[r²SCAN+rVV10//rev-vdW-DF2] splitting of the adsorbed acetylacetonate complex RuO(acac) into surface-bound Ru(acac) and O species on Ru(10-15), acac: acetylacetonate (remark: this method puts whole depositions too far uphill): energy change of the surface reaction, each species adsorbed on its own = -0.45 eV
[r2SCAN meta-GGA] CaF2-type NiSi2, Al-for-Ni substitution (Al(Ni)) (remark: not checked against measurements): relaxation volume ΔV_rel = 13.2 Å³, slope of the defect formation energy versus biaxial strain in the (001) plane (tensile positive) = -82 meV/%, strain coefficient of the formation energy for uniaxial stress along [100], tension positive = -24 meV/%